Computed values

δ-Pd2Al3 (P-3m1) (after r2SCAN structural relaxation) was studied in r2SCAN with spin–orbit coupling + Boltzmann transport with a constant mean free path (remark: the same calculation in r2SCAN missed its lab check), where its apparent carrier density 1/(e·abs(⟨RH⟩)) at 295 K equals 2.61 ×10²² cm⁻³ and its μH(295 K) per nm of mean free path equals 1.63 cm²/Vs.

NiAl (Pm-3m) (in shear on (123) along [-1-11], other stresses relaxed) was studied in DFT-r2SCAN, where its interatomic distance of the Ni-Ni neighbours stretched most by the load at 17.5% strain in shear equals 3.194 Å, its interatomic distance of the Ni-Ni neighbours stretched most by the load at 21% strain in shear equals 3.262 Å, its interatomic distance of the Ni-Ni neighbours stretched most by the load at 24.5% strain in shear equals 3.329 Å, its interatomic distance of the Ni-Ni neighbours stretched most by the load at 28% strain in shear equals 3.394 Å, its interatomic distance of the Ni-Ni neighbours stretched most by the load at 29.8% strain in shear equals 3.425 Å and its interatomic distance of the Ni-Ni neighbours stretched most by the load at 31.5% strain in shear equals 3.456 Å.

The reaction [CH3O3S]* + Hf(NMe2)4 → NMe2* + [CH3O3S]Hf(NMe2)3 (Hf(NMe2)4 = tetrakis(dimethylamido)hafnium) at a full inhibitor layer of methanesulfonic acid (bound by MeSO3H + NH2* → CH3SO3* + NH3; 3.4 per nm²), less one molecule per cell, on a-Si3N4 with 4.3 NH2/nm² and 4.3 NH/nm² (1.16 nm² supercell, gas pressure 10 Pa) was studied in transition-state theory on r2SCAN+rVV10 (remark: not checked against measurements; an unconfirmed saddle; its edge-sharing tetrahedra may be unusually reactive; one patch of a glass that a learned potential made; the slab has a lower form; with estimated vibrations), where its log10(ν / s⁻¹) of the reaction out of the adsorbed state at 250 °C equals 13.1 and its log10 k_fwd (k_fwd in s⁻¹, adsorbed reactant) at 250 °C equals -3.6.

Within rev-vdW-DF2//r2SCAN+rVV10, the reaction Hf* + 4 F* + 4 C2H6(g) → Hf vacancy + Hf(C2H5)4(g) + 4 HF(g) at a top Hf atom (originally bonded to 5 F and 1 O) on a-HfO2 surface, F surface density 6.7 nm⁻² (in-plane supercell area: 1.19 nm2) (remark: r2SCAN+rVV10 missed its lab check on which materials etch; one patch of a glass that a learned potential made; the surface is metastable, as it has a lower form) is found to have an energy of the overall reaction per atom removed of 13.30 eV.

Within r2SCAN+rVV10, the IrO2/o-Hf0.5Zr0.5O2/IrO2 stack in short circuit ((001)-oriented Pca2_1 film, O-terminated (100) electrodes) (8 cation planes thick, ordered alloy, rutile IrO2 strained to fit the film, abrupt single-domain model, polarization counted from cubic fluorite, at the interface that the polarization points toward) (remark: not checked against measurements; the film became distorted at an interface; the film reconstructed here) is found to have a Zr(film)–O(electrode) contacts per unit interface area of 6.3 per nm², a smallest interatomic separation between film-side Zr and electrode-side O of 2.07 Å, a mean contact distance between the film's zirconium and the electrode's oxygen atoms of 2.25 Å, a Hf(film)–Ir(electrode) contacts per unit interface area of 6.3 per nm², a smallest interatomic separation between film-side Hf and electrode-side Ir of 2.68 Å and a mean contact distance between the film's hafnium and the electrode's iridium atoms of 3.24 Å.

P on C's site next to interstitial O in 4H-SiC (P63mc) (4H polytype, charge -1, Cs symmetry) was studied in RPBE at r2SCAN's lattice (remark: the structure may be metastable in r2SCAN), where its shortest O–Si bond length at the defect equals 1.662 Å.

the reaction Mo(cyclo[CCHCHCHCH])* → Mo* + cyclo[CCHCHCHCH]* on Mo(111) was studied in rev-vdW-DF2 (remark: this method puts whole depositions too far uphill), where its reaction energy for separately adsorbed reactants and products equals 0.21 eV.

Within r2SCAN+rVV10 with HSE06 band edges, interstitial H in 2H-MoSe2 (P63/mmc) (remark: a charge may not be stable; not checked against measurements) is found to have a (−1/0) thermodynamic transition level above the valence band edge of 1.33 eV and a (−1/0) thermodynamic transition level below the conduction band edge of 0.06 eV.

Within DFT-r2SCAN, an In atom (bonded to 6 O; 2.61 Å from the defect) at an O vacancy holding one H (charge +1; as H on metal; the missing O was bonded to 3 In and 1 Zn; nearest metals Zn at 1.7 Å, In at 2.2 Å, In at 2.5 Å, In at 2.6 Å and In at 3.4 Å) in amorphous In-Ga-Zn oxide (In:Ga:Zn = 3:1:2) (remark: such values missed their lab check, which had only other elements; a learned potential made the glass; includes a lasting rearrangement of the glass) is found to have a nuclear quadrupole interaction constant C_Q(¹¹⁵In) of 178 MHz and a quadrupolar asymmetry parameter ηQ of 0.55.

AlN (wurtzite), Mg content 4.17% and Si content 4.17% of cation sites (0 GPa, Al44Mg2Si2N48 quasirandom supercell, single configuration) was studied in DFT-PBEsol, where its clamped static relative permittivity perpendicular to the c axis equals 8.32 and its εzz (static, z ∥ c) at constant strain equals 9.85.

Within rev-vdW-DF2, Al(CH3CH(CH2)CH3)(CH3CH(CH3)O) adsorbed on Al-terminated γ-TiAl(110) is found to have a shortest adsorbate-to-substrate Al–Ti bond distance of 2.69 Å, a shortest adsorbate-surface Al-Al bond length of 2.79 Å, a shortest adsorbate-to-substrate O–Al bond distance of 1.89 Å, a length of the Al–C bond in the adsorbed state of 2.00 Å, a maximum C-C bond length within the adsorbate of 1.54 Å and a length of the Al–O bond in the adsorbed state of 1.88 Å.

polar orthorhombic (Pca21) ZrO2 with Gd on 12.5% of the cation sites, Si on 6.25% of the cation sites and compensating vacancies on 3.12% of the O sites (stress-free, one quasi-random Zr26Gd4Si2O62 cell, single domain, axis 1 the long one and 3 along the polarization as counted from fluorite) was studied in DFT-r2SCAN (remark: not checked against measurements; the polar phase is strongly distorted), where its 31 component of the piezoelectric strain tensor d equals 0.4 pm/V, its 32 component of the piezoelectric strain tensor d equals -2.1 pm/V, its 15 component of the piezoelectric strain tensor d equals 1.6 pm/V and its 24 component of the piezoelectric strain tensor d equals 13.5 pm/V.

Within HISS, interstitial H in amorphous InGaZnO4 (cooled at 270 K/ps) (168-atom sample no. 8, Fermi level at the conduction band minimum, against ½H2) (remark: a learned potential made the glass; not checked against measurements; includes a lasting rearrangement of the glass) is found to have a lowest formation energy over all sites for a hydroxyl next to two trapped electrons at charge -1 of -0.57 eV.

Within BEEF-vdW on rescaled rev-vdW-DF2 geometries, Ni in place of one Nb atom 0.7 Å below the Si-terminated NbSi2(10-12) surface (remark: the same calculation in rev-vdW-DF2 missed its lab check on pure metals) is found to have a substitutional formation energy referenced to ferromagnetic solid Ni and to solid Nb of 0.70 eV and a ΔE_seg (this site minus the equivalent site at 4.1 Å depth) of -1.65 eV.

Hydrogen hopping between interstitial positions in NbN (P-6m2) (tunneling neglected, along the fastest direction [001], p(H2) = 1 bar, assuming a dilute solution and no compound formation) was studied in r2SCAN+rVV10 + harmonic transition-state theory on rescaled r2SCAN geometries and vibrations (remark: not checked against measurements), where its log10 P (permeability in atoms/m/s, T = 100 °C) equals -8.4, its log10 P (permeability in atoms/m/s, T = 400 °C) equals 4.2 and its log10 P (permeability in atoms/m/s, T = 800 °C) equals 10.0.

Within DFT-HSE06, tungsten at the gallium position (W_Ga) in CuAu-type InGaAs2 (atomically ordered alloy, global-minimum geometry for each charge state q) (remark: not checked against measurements) is found to have a ΔV_rel (q = +1, EF = EV) of 4.4 Å3, a ΔV_rel (q = +1, EF = EC) of 21.0 Å3, a rate of change of the formation energy with equibiaxial tensile strain in (001), charge +1, Fermi level at the top of the valence band of -58 meV/% and a change in formation energy per unit tensile strain under uniaxial stress along [100] of the tetragonal cell, charge state +1, Fermi level at the valence band maximum of -29 meV/%.

The reaction [C5H4N]* + MoO2Cl2 → Cl* + [C5H4N]MoO2Cl* at a full inhibitor layer of pyridine (bound by pyridine → C5H4N* + H*; 3.8 per nm²) on bare C54-phase TiSi2(001) (1.57 nm² periodic slab model) was studied in rev-vdW-DF2//r2SCAN+rVV10 (remark: not checked against measurements; the slab has a lower form), where its ΔE_rxn (separated reactants → adsorbed products) equals -0.09 eV.

Interstitial Au in zinc-blende AlAs (F-43m) was studied in DD-RSH-CAM (remark: a lower state may be missing; spin-orbit coupling matters here, and is left out; less sure for a partly filled d or f shell; a charge may not be stable; this method missed its lab check), where its (0/+1) thermodynamic transition level above the valence band edge equals 1.72 eV, its (0/+1) thermodynamic transition level below the conduction band edge equals 0.51 eV, its (−1/0) thermodynamic transition level above the valence band edge equals 1.83 eV and its (−1/0) thermodynamic transition level below the conduction band edge equals 0.40 eV.

the loss of Br⁻ from NClBr on gas-phase electron attachment to leave neutral NCl was studied in CCSD(T)//ωB97X-D3(BJ) (remark: not checked against measurements), where its minimum energy thermochemically required for the reaction at 0 K equals -1.86 eV.

Within r2SCAN+rVV10, a C atom (bonded to 3 H and Si; one of 3 alike) of intact adsorbed SiMe3(OEt) on bare TiN(100) surface (coverage = 0.86/nm2) is found to have a minimum C–H bond length of 1.09 Å, a max. C-H bond distance of 1.10 Å, a bond length d(C-Si) of 1.86 Å and a Δz above the uppermost heavy atom of the adsorbate-free surface of 2.8 Å.

the C54 TiSi2(001) / 3 atomic planes of N-terminated rock-salt TiN(111) / bcc Mo(110) junction (listed from the bottom up, matched at 7:18:20 surface cells, strained by up to 3.1%, each crystal's close-packed rows turned from the last one's by 15° then 0°, with a the shortest axis and c the longest) was studied in DFT-r2SCAN (remark: an idealized interface), where its net QTAIM charge per unit area of the lower TiSi2 equals 11.2 e/nm², its areal Bader charge density of the TiN equals -21.0 e/nm² and its net charge per unit area of the top Mo from Bader analysis equals 9.8 e/nm².

Within B2GP-PLYP-D3(BJ)//ωB97X-D3(BJ), the gas-phase dissociative electron attachment e⁻ + Mo(Me-amd) → Mo⁻ + Me-amd (Me-amd: N,N'-dimethylacetamidinato) (remark: not checked against measurements) is found to have a minimum energy thermochemically required for the reaction at 0 K of 2.33 eV.

Within a collision-limit estimate on CCSD(T)//PBE0-D3(BJ), the gas-phase reaction Fe(PF3)3 → Fe(PF3)2 + PF3 (remark: not checked against measurements; the program warned about an electronic state) is found to have a log₁₀ of the upper-bound high-pressure-limit rate coefficient in s⁻¹ at 200 °C of 0.9, a log₁₀ of the upper-bound high-pressure-limit rate coefficient in s⁻¹ at 300 °C of 4.1 and a log₁₀ of the upper-bound high-pressure-limit rate coefficient in s⁻¹ at 400 °C of 6.4.

wurtzite-structure AlN with 16.7% of its cation sites occupied by Sc (ε = -1% (biaxial), (0001) film, Al40Sc8N48 SQS supercell, collective wurtzite-to-wurtzite inversion via the layered-hexagonal geometry) was studied in r2SCAN+rVV10 (remark: not checked against measurements), where its polarization switching barrier equals 408.0 meV per formula unit and its E_reversed − E_initial (dopants fixed in place) equals 1.3 meV per formula unit.

wurtzite-structure AlN with 25% of its cation sites occupied by Sc ((0001) film, equibiaxial strain 0%, one SQS realization (Al36Sc12N48), single polarization domain) was studied in DFT-r2SCAN (remark: not checked against measurements), where its C11 equals 332 GPa, its C12 equals 146 GPa, its C13 equals 127 GPa, its C33 equals 251 GPa and its C44 equals 107 GPa.

Within DFT-r2SCAN, InGaZnO4:Zr (R3m) at a doping concentration of 7.7×10²⁰ cm⁻³ (6.25% of Zn replaced) (gallium and zinc occupying different crystal layers, neutral dopant superlattice, r2SCAN cell parameters of the undoped host, SOC excluded) (remark: not checked against measurements) is found to have a folding-corrected band slope dE/dk at the Fermi surface relative to the undoped band's of 0.99, an unfolded spectral weight at the Fermi wave vector kF of 98 %, a fraction of the band's weight on zirconium at the Fermi surface of 0.4 % and a host band weight on the substitution site before doping (at the Fermi surface) of 0.5 %.

A Ga atom (bonded to 4 O; 2.82 Å from the defect) at interstitial H (charge -1; as H on metal; nearest metals Zn at 1.7 Å, Ga at 1.9 Å, Ga at 2.5 Å, Ga at 2.8 Å and Zn at 3.1 Å) in amorphous InGaZnO_x (In/Ga/Zn molar ratio 1/2/1) was studied in HSE06 on r2SCAN geometries (remark: such values missed their lab check; a learned potential made the glass; usually not the lowest form at this charge; includes a lasting rearrangement of the glass; the sign means little, as η is near 1), where its ⁷¹Ga quadrupolar coupling constant C_Q equals 13.7 MHz.

Within LDA on r2SCAN+rVV10 geometries, an orthorhombic (Pca2_1) Hf0.5Zr0.5O2(001) ferroelectric capacitor with W(110) electrodes at zero bias (single-domain ordered alloy film of 8 cation planes, atomically sharp contacts to bcc tungsten strained to match it, P with respect to cubic fluorite, 1/2 additional nitrogen per outermost cation at the upper contact, polarized toward the lower contact) (remark: not checked against measurements) is found to have an E⊥ in the film (normal to the film plane, negative if opposing P) of 0.4 MV/cm.

the reaction Ru(PhEt)(chd)* → Ru(cyclo[C(CHCH3)CHCHCHCHCH])(chd)* + H* on Ru(0001) precovered with 7.5 NH per nm² (1.59 nm² cell, PhEt: ethylbenzene, chd: 1,3-cyclohexadiene) was studied in harmonic transition-state theory on rev-vdW-DF2 (remark: this method missed its lab check on clean surfaces' barriers; may be too fast, as any rise to the separated fragments isn't counted), where its log10(kf/s⁻¹) at 200 °C equals 8.9, its log10(kf/s⁻¹) at 300 °C equals 9.5 and its log10(kf/s⁻¹) at 400 °C equals 10.0.

hexagonal Ni3Sn was studied in PBEsol + Boltzmann transport (remark: the same calculation in r2SCAN missed its lab check), where its a-axis phonon-limited resistivity at 373 K equals 20.7 uOhm cm, its electrical resistivity due to phonon scattering at 373 K, current along c equals 8.13 uOhm cm and its direction-averaged phonon-limited resistivity at 373 K equals 13.7 uOhm cm.

Within r2SCAN-D4//ωB97X-D3(BJ), gaseous NiHI (name: hydridoiodonickel) (remark: not checked against measurements; probably a little low, as the bonds to iodine come out too short) is found to have an E(neutral) − E(anion) at the anion's equilibrium geometry of 2.69 eV.

Within DFT-PBEsol, polar o-ZrO2 co-doped with cation-site Nb (12.5%) and anion-site N (6.25%) (fully relaxed (zero stress), one Zr28Nb4O60N4 SQS realization, single ferroelectric domain, Voigt axes 1 ∥ long lattice vector and 3 ∥ P counted from fluorite) (remark: not checked against measurements) is found to have a 33 component of the piezoelectric strain tensor d of -1.6 pm/V, a 31 component of the piezoelectric strain tensor d of -3.4 pm/V, a 32 component of the piezoelectric strain tensor d of -3.3 pm/V, a 15 component of the piezoelectric strain tensor d of -4.5 pm/V, a 24 component of the piezoelectric strain tensor d of 10.7 pm/V and a clamped-film piezoelectric coefficient d33,f along c of -3.75 pm/V.